Calculated properties

Calculations on Y replacing Ca in CaF₂ (calcium difluoride) in Fm-3m, #225 with r2SCAN meta-GGA (remark: this charge state isn't settled) yield a nearest-neighbour Y–F distance, charge state 0 of 2.39 angstrom and an off-centre displacement of the Y atom at charge 0 of 0.00 angstrom.